Simulation summary

Calculations on tetragonal Co1 La1 P1 (I4$_{1}$md) (biaxially strained by +1.6% in the (001) plane) with DFT (PBEsol) yield a D(E) averaged from about 0.2 eV below to about 0.2 eV above E$_{F}$ of 1.050 states/eV per atom, a strain energy E$_{s}$ of 5.405 meV atom⁻¹ and an avg. in-plane stress (+ = tension) of 2.855 GPa.
With DFT (r2SCAN), we obtain for Ru3RhAl4 (Pmmm) a D(E) averaged from about 0.2 eV below to about 0.2 eV above E$_{F}$ of 0.631 states/eV per atom.
Calculations on tetragonal Ga2 Gd1 Ir2 (I4/mmm) (uniaxial strain ε = +2% along [001]) with MS-B86bl yield a D(E) averaged from about 0.2 eV below to about 0.2 eV above E$_{F}$ of 0.511 states/eV per atom, a spin polarisation in the vicinity of the Fermi level of -8.43 %, a largest on-site spin moment of 6.893 Bohr magnetons, a strain energy E$_{s}$ of 2.547 meV atom⁻¹ and a longitudinal stress in uniaxial tension (+) or compression (−) of 2.255 GPa.
With DFT-LDA, we obtain for monoclinic Al1 La2 Zn3 (Cm) a D(E) averaged from about 0.2 eV below to about 0.2 eV above E$_{F}$ of 0.699 states/eV per atom.
Calculations on tetragonal Nb1 Rh1 (P4/mmm) ((100)-plane biaxial strain: +1.6%, cell clamped out of plane) with DFT-LDA yield a D(E) averaged from about 0.2 eV below to about 0.2 eV above E$_{F}$ of 0.833 states/eV per atom, a mean magnitude of the group velocity on the Fermi surface of 6.063 10⁵ m/s, a strain energy E$_{s}$ of 14.48 meV atom⁻¹ and an avg. in-plane stress (+ = tension) of 9.231 GPa.
With r2SCAN+D3(BJ), we obtain for orthorhombic Ag1 Al3 Cu2 Sc1 Zr2 (Amm2) a D(E) averaged from about 0.2 eV below to about 0.2 eV above E$_{F}$ of 0.473 states/eV per atom.
Calculations on rhombohedral As1 Ca2 Rh3 (R-3m) (biaxially strained by +0.5% in the (0001) plane) with mBEEF yield a D(E) averaged from about 0.2 eV below to about 0.2 eV above E$_{F}$ of 0.481 states/eV per atom, a strain energy E$_{s}$ of 0.428 meV atom⁻¹ and an avg. in-plane stress (+ = tension) of 1.057 GPa.
Calculations on hexagonal In1 O2 Y1 (P6$_{3}$/mmc) (same cell size and shape as InBiO$_{2}$) with v2-sregTM yield a D(E) averaged from about 0.2 eV below to about 0.2 eV above E$_{F}$ of 0.188 states/eV per atom.